DFT-r2SCAN run on Nb4N3 [No. 139], Ge solute, rich limits set by the pure elements or spontaneous vacancies, ignoring other compounds (remark: this method missed its lab check) finished: Nb-rich equilibrium activation enthalpy of diffusion via V_Nb, with its most stable site as the zero of energy = 4.83 eV, equilibrium activation energy Q for diffusion via Nb vacancies in the N-rich limit, measured from its lowest-energy site = 3.20 eV
PBEsol on r²SCAN geometries run on niobium disilicide [No. 180], Cu solute, rich limits set by the pure elements or spontaneous vacancies, ignoring other compounds (remark: the same calculation in r2SCAN missed its lab check; this route is in doubt) finished: Nb-rich equilibrium activation enthalpy of diffusion via V_Nb, with its most stable site as the zero of energy = 11.22 eV, equilibrium activation energy Q for diffusion via Nb vacancies in the Si-rich limit, measured from its lowest-energy site = 6.28 eV